Crystal, Symmetry, Case, Functional, Remark, Substitutional energy [eV]
Bi2Ag2O2SSe, "P4mm, tetragonal", "lead replacing bismuth (site 2 of 2), 1 out of 8", optPBE-vdW, doubtful: it includes the strain energy of another functional's geometry, 0.3
Pb2AgClBr4, "C2/m, monoclinic", "tin replacing lead, 1 out of 6", DFT-HSE06, doubtful: it includes the strain energy of another functional's geometry, 0.6